Computed values

* tetragonal TaTe (P4/nmm, no. 129): r2SCAN+rVV10 ρ_calc 10.78 g cm⁻³, formation energy with respect to competing phases 224 meV atom⁻¹, cohesive energy (E_coh) 5.56 eV atom⁻¹, DOS at EF 0.68 per eV per atom
* tetragonal Cu₂BeSnTe₄ (I4̄, no. 82): HSE06+D3 volume per atom 26 Å3/atom